Within r2SCAN, tetragonal AsMoSi [P4/nmm] (remark: without LO-TO splitting) is found to have a maximum zone-center phonon frequency (no LO-TO splitting) of 442 cm⁻¹.